tetragonal YScPd2(110) slab [P4/mmm, No. 123], 4.7 Å thick film
functional: DFT-LDA
electron work function: 3.41 eV

tetragonal CaRuCoAs2(100) slab [I-4m2, No. 119], 5.9 Å thick film
functional: DFT (PBEsol)
remark: doubtful: the cell's symmetry or starting geometry may have kept it from a lower structure
electron work function: 4.03 eV

MgY2Au, (110) film, thickness ~8 Å, Cu replacing the outermost Au atoms
functional: hybrid DFT (HSE06)
electron work function: 3.49 eV

cubic ZrAg2In(110) slab [Fm-3m, No. 225], 4.7 Å thick film
functional: rev-vdW-DF2
electron work function: 4.28 eV

hexagonal CaSb(10-10) slab [P6_3/mmc, No. 194], 16.4 Å thick film
functional: PBEsol+D3(BJ)
remark: doubtful
electron work function: 3.01 eV

tetragonal Ti5NiGa4(101) slab [P4/mmm, No. 123], 11.0 Å thick film
functional: DFT (r2SCAN)
electron work function: 4.09 eV

hexagonal FeNi2(10-10) slab [P-62m, No. 189], 11.7 Å thick film
functional: DFT (PBEsol)
electron work function: 4.92 eV

FeCo6Ni2, (001) film, thickness t ≈ 10 Å (ordered-cell indices), Pt substitution at the outermost Co sites
functional: DFT (r2SCAN)
electron work function: 5.08 eV

gallium-III(100) slab [I4/mmm, No. 139], 11.2 Å thick film
functional: DFT (PBEsol)
electron work function: 4.21 eV
measured: Ga (Cmce): work function 4.11 eV (photoelectric threshold)

tetragonal YCuAs2(100) slab [I4/mmm, No. 139], 7.7 Å thick film
functional: DFT (r2SCAN)
electron work function: 4.51 eV

tetragonal YScAs(101) slab [P4/nmm, No. 129], 10.8 Å thick film
functional: WC
electron work function: 2.77 eV

orthorhombic Ti4Fe2As3(010) slab [Amm2, No. 38], 16.6 Å thick film
functional: DFT (r2SCAN)
remark: doubtful
electron work function: 3.82 eV

IrCo2Ni, (11-20) film, roughly 8 angstroms thick
functional: HISS
remark: doubtful: the run may have ended in a false, metastable or unconverged electronic or spin state
electron work function: 4.36 eV

FePd5, (010) film, thickness ~11 Å, Ni replacing the outermost Pd atoms
functional: hybrid DFT (HSE06)
remark: doubtful: the result may owe much to the strain of another method's geometry
electron work function: 3.75 eV

Nb5Cr4Fe [P4/mmm], (110) surface, 4.3 Å film
functional: HSE03
electron work function: 4.32 eV

orthorhombic Zr5TiZn6(010) slab [Cmmm, No. 65], 13.8 Å thick film
functional: HSE12
electron work function: 3.98 eV

CaAg4P2 [P42/mnm], (001) surface, 8.2 Å film
functional: optB88-vdW
remark: doubtful
electron work function: 4.66 eV

tetragonal CaMgLaAg(110) slab [P4mm, No. 99], 10.6 Å thick film
functional: r²SCAN+SOC
electron work function: 3.02 eV

rhombohedral Ba2AuSi(11-20) slab [R3m, No. 160], 8.9 Å thick film
functional: hybrid DFT (HSE06)
electron work function: 2.43 eV

MoIr2, (001) film, film thickness ca. 11 Å, {0001} surface in the underlying hexagonal setting, Ni substitution at the outermost Ir positions
functional: vdW-DF2
electron work function: 4.39 eV

trigonal TiPd7Cu4(10-10) slab [P-3m1, No. 164], 11.1 Å thick film
functional: r²SCAN+SOC
remark: doubtful: the cell's symmetry or starting geometry may have kept it from a lower structure
electron work function: 4.75 eV

Ir2Ni [I4/mmm], (001) surface, 21.6 Å film
functional: vdW-DF-C09
electron work function: 5.60 eV

hexagonal TiVInC(11-20) slab [P6_3mc, No. 186], 6.1 Å thick film
functional: DFT (PBEsol)
electron work function: 3.71 eV

hexagonal CrPdP(10-10) slab [P-62m, No. 189], 10.9 Å thick film
functional: hybrid DFT (HSE06)
electron work function: 4.41 eV